Simulation summary

vacancy-compensated Y-doped Pca2₁ Hf0.5Zr0.5O2, Y on 6.25% of cation sites and vacancies on 1.56% of O sites, (111) layer under equibiaxial strain of +1%, one Hf15Zr15Y2O63 special quasi-random cell, domain-wall-free switching with interchange of spacer and polar sublayers | DFT-LDA (remark: the same calculation in r2SCAN+rVV10 missed its lab check; real films switch at far lower fields) | intrinsic coercive field from the path's steepest slope (forward): 8.8 MV/cm | intrinsic coercive field from the path's steepest slope (backward): 6.5 MV/cm
gas-phase dissociative ionization e⁻ + ZrCl(OMe)3 → ZrCl(OMe)2⁺ + OCH3 + 2 e⁻ | PBE0-D3(BJ)//ωB97X-D3(BJ) (remark: not checked against measurements) | thermochemical threshold energy at 0 K: 11.15 eV
gaseous Y(EtCp)3, name: tris(ethylcyclopentadienyl)yttrium | binary-encounter-Bethe (BEB) theory on Hartree-Fock orbitals with an ωB97M-V threshold (remark: not checked against measurements; Hartree-Fock's electronic state may differ from DFT's) | electron-impact ionization rate coefficient (Maxwellian electrons, kT = 2 eV): 2.6e-15 m³/s | electron-impact ionization rate coefficient (Maxwellian electrons, kT = 3 eV): 1.5e-14 m³/s | electron-impact ionization rate coefficient (Maxwellian electrons, kT = 5 eV): 8e-14 m³/s | electron-impact ionization rate coefficient (Maxwellian electrons, kT = 10 eV): 3.7e-13 m³/s
clean, 2×1-reconstructed three-layer Ge film on Si(001), reaction Si2H6(g) → SiH3* + SiH3* (dissociative adsorption; the two halves go to the two atoms of one dimer) at whichever two nearby dimer atoms give the lowest path (bare Ge and bare Ge), in-plane supercell area 2.36 nm² | r2SCAN+rVV10 | zero-point correction to the activation barrier (from the adsorbed state): -0.05 eV | zero-point correction to the transition-state energy (relative to the separated reactants): -0.04 eV | zero-point correction to the adsorption energy before reaction: 0.01 eV | zero-point correction to the reaction energy (from the separated reactants to the product): 0.04 eV
the reaction Ti(N(CH3)2)Cl* → Ti(N(CH3)2)* + Cl* on N/Ti-terminated TiN(100) | RPBE//rev-vdW-DF2 | activation barrier from the adsorbed reactant: 1.59 eV
H atom transfer from adsorbed SiH2Br to the Si-terminated (112) surface of tetragonal WSi2, leaving SiHBr* | r2SCAN+rVV10//rev-vdW-DF2 (remark: the same calculation in rev-vdW-DF2 missed its lab check; the surface itself rearranges) | activation barrier from the adsorbed reactant: 0.57 eV
paratellurite (TeO2), chlorine in an interstitial position (Cl_{i}), μi = μi(pure element) for every species | HSE06 hybrid DFT (remark: a lower state may be missing; not checked against measurements) | formation energy with Fermi level in mid gap: 2.03 eV | most stable charge with Fermi level in mid gap: -1 e | formation energy with Fermi level at valence band top (charge +1): 1.28 eV | formation energy with Fermi level at valence band top (charge -1): 4.13 eV
aqueous conversion of [Ga(NO2)(H2O)5]²⁺ (octahedral, singlet, ligand bound by 1 O) to [Ga(NO2)(H2O)5]²⁺ (octahedral, singlet, ligand bound by 1 N), ligand, in any protonation state: nitrite | ωB97M-V/SMD//B3LYP-D4 with no outer waters (remark: not checked against measurements) | standard Gibbs energy change at 25 °C: 22.0 kJ/mol
splitting of a free ClNO molecule into neutral NO and Cl fragments | PBE0-D3(BJ)//ωB97X-D3(BJ) (remark: not checked against measurements) | bond dissociation energy at 0 K: 1.67 eV
amorphous HfAl2O5, reaction Hf-O + H2O → Hf-OH + H-O of one molecule with one Hf-O bond, at one 2.07 Å bond picked for a low transition state, with the attacked Hf bonded to 7 O, and the leaving O to 2 Al and 1 Hf at angles of 103° and 104° to the bond | r2SCAN on r2SCAN+rVV10 geometries (remark: the same calculation in r2SCAN+rVV10 missed its lab check on reaction energies; a learned potential made the glass; other bonds change too; the search is unsure in glasses with a metal; the attacked bond doesn't fully break; includes a lasting rearrangement of the glass) | reaction energy (from the free gas and the empty glass, negative if favourable): -0.55 eV
bare tetragonal W2N(001), of the β-Mo2N type, reaction RuO4 → RuO3* + O*, 1.46 nm² cell | optB88-vdW//r2SCAN+rVV10 (remark: not checked against measurements; a structure isn't fully relaxed; its electronic state is in doubt; other bonds change too; the product is barely a minimum; the slab has a lower form) | reaction energy (from the separated reactants to the adsorbed products): -9.40 eV
pseudomorphic Ti on W(110), 2 monolayers | r2SCAN+rVV10 | work function: 4.25 eV | shortest distance from the first layer to substrate W: 2.78 Å | magnitude of the top layer's Hirshfeld spin moment per atom: 1.32 μB | top layer's d-band centre relative to the Fermi level: 1.44 eV
Gd-Nb co-doped m-HfO2 (P21/c), 12.5 cat% Gd and 12.5 cat% Nb, σ = 0, single SQS configuration, Hf24Gd4Nb4O64 | HSE06 hybrid DFT | mean static permittivity (at fixed strain): 19.3 | lowest principal static permittivity (at fixed strain): 15.8 | middle principal static permittivity (at fixed strain): 19.8 | highest principal static permittivity (at fixed strain): 22.3
MFM capacitor at V = 0 (film: Pca21 Hf0.5Zr0.5O2 (001), both electrodes: TiN (111) with Ti termination), 8 cation planes thick, ordered alloy, rock-salt TiN strained to fit the film, abrupt single-domain model, polarization counted from cubic fluorite, with 1/2 O removed for each outermost cation at its top interface, at the bottom electrode | PBEsol with a finer k-mesh on r2SCAN+rVV10 geometries (remark: the same calculation in r2SCAN+rVV10 missed its lab check; includes any change in the interface's bonding) | change in the electron barrier on polarization switching (pointing away from the electrode minus toward it): 0.27 eV
gaseous aniline, N atom (bonded to 2 H and C), in the isolated-molecule limit | PBEsol ΔSCF on r2SCAN+rVV10 geometries | core-level N 1s binding energy (from the vacuum level, calibrated to one measured line): 405.31 eV | core-level N 1s binding-energy shift (relative to N bonded to 3 H in gaseous NH3): -0.21 eV
HCl adsorbed on fluorinated hexagonal La2O3(0001), with 15.0 F per nm², coverage 0.83 per nm², intact | rev-vdW-DF2//r2SCAN+rVV10 (remark: not checked against measurements; one of several forms of this termination; the surface is metastable, as it has a lower form; at best metastable, as a reacted form is lower in r2SCAN+rVV10) | adsorption energy (negative if bound): -0.35 eV
bare rutile TiO2(110), ordered monolayer of the phosphonic acid C8H19O3P (R-PO(OH)2 → RPO3H* + H*, R = octyl, H* on a surface anion), grafting density 3.49 molecules/nm², 2 per simulation cell | r2SCAN+rVV10 on rev-vdW-DF2 geometries (remark: this kind of calculation missed its lab check; sensitive to the slab's thickness; such changes were mostly too negative; protons moved, so the layer isn't quite the equation's product) | change in work function on coating (the step in the vacuum level, with no band bending): -1.49 eV
reaction Ir(EtCp)(chd)* → Ir(EtCp)* + chd* on Ir(111), chd: 1,3-cyclohexadiene | optB88-vdW//rev-vdW-DF2 (remark: the same calculation in rev-vdW-DF2 missed its lab check; the path may rise further; only an estimate, as no saddle converged) | activation barrier from the adsorbed reactant: 0.69 eV | energy of the transition state relative to the gas-phase reactant: -0.70 eV
InGaZnO4 (space group R3m) with 4% Sn substitution on the Ga sublattice (4.9×10²⁰ cm⁻³), Ga and Zn on separate crystal planes, periodically arranged neutral dopants, cell fixed to the undoped r2SCAN one, spin-orbit interaction omitted | TASK on r2SCAN geometries (remark: not checked against measurements) | Fermi level above the conduction band edge: 0.688 eV
the reaction RhCl3* + AlCl2* → AlCl3* + RhCl2* on Al/Rh-terminated RhAl(110) | rev-vdW-DF2 (remark: this method missed its lab check; the path may rise further; only an estimate, as no saddle converged) | activation barrier from the separately adsorbed reactants: 0.36 eV
NH3/β-Si3N4(10-10) with 4.5 NH2 and 4.5 NH per nm², molecular adsorption, coverage 0.76 nm⁻² | RPA@PBEsol//r2SCAN+rVV10 (remark: not checked against measurements) | adsorption energy (negative if bound): -0.28 eV
isolated B⁰–Na⁰ atom pair, lowest state identified, spin-unrestricted SCF | scalar-relativistic r2SCAN | expectation value of S² (2 Å apart): 2.01 | expectation value of S² (2.2 Å apart): 2.01
gas-phase dissociative electron attachment e⁻ + SiF2(OEt) → SiF2⁻ + OEt | CCSD(T)//ωB97X-D3(BJ) (remark: not checked against measurements; a structure keeps a stray imaginary mode) | thermochemical threshold energy at 0 K: 2.63 eV
the gas-phase dissociation MgH(OiPr) → Mg(OiPr) + H | CCSD(T)//ωB97X-D3(BJ) (remark: not checked against measurements) | bond dissociation energy at 0 K: 2.96 eV